Simulation summary

Compound  Space group  Case  Functional  Remark  Result
bare silicon (001) surface with a 2×1 reconstruction  -  band of the symmetric Si-H stretch of SiH2 bonded to Ge and Si (mixed with the Si-H stretch of SiH3 bonded to Si; one mode per cell) at the reacting site after the step Si2H6(g) → Si2H5* + H* (at neighbouring atoms of two dimers in one row (bare Si and bare Ge)), 2.4 nm² per periodic cell  r²SCAN+rVV10  the product may have lower forms  harmonic wavenumber 2192 cm-1; anharmonic wavenumber (Morse estimate) 2114 cm-1; harmonic wavenumber with D in place of H 1578 cm-1
quartz (SiO2)  P3221  carbon-sulfur pair (CSi–SO), charge 0, C1 symmetry, local vibrational mode: the 2nd highest of 3, in a phonon gap  HSE06 at r²SCAN's lattice  its lab check passed, but had no case like this; may lie within the host's longitudinal optical band  harmonic wavenumber 934 cm-1